First-principles data

r2SCAN predicts that the lutetium–sulfur complex (Lu_{Hf}–S_{O}) in m-HfO2 (charge +3, on the O site with 3 Hf at 2.04 to 2.14 Å) (remark: such values missed their lab check) has an initial-state shift in O 1s core-electron binding energy (ΔCEBE) from its perfect-crystal value, for a single atom 3.2 Å from the defect center of 0.60 eV, an initial-state shift in O 1s core-electron binding energy (ΔCEBE) from its perfect-crystal value, for a single atom 3.3 Å from the defect center of 0.70 eV, an initial-state shift in O 1s core-electron binding energy (ΔCEBE) from its perfect-crystal value, for a single atom 3.5 Å from the defect center of 0.50 eV, an initial-state shift in O 1s core-electron binding energy (ΔCEBE) from its perfect-crystal value, for a single atom 3.6 Å from the defect center of 0.97 eV, an initial-state shift in O 1s core-electron binding energy (ΔCEBE) from its perfect-crystal value, for a single atom 3.8 Å from the defect center of 0.68 eV and an initial-state shift in O 1s core-electron binding energy (ΔCEBE) from its perfect-crystal value, for a single atom 3.9 Å from the defect center of 0.38 eV.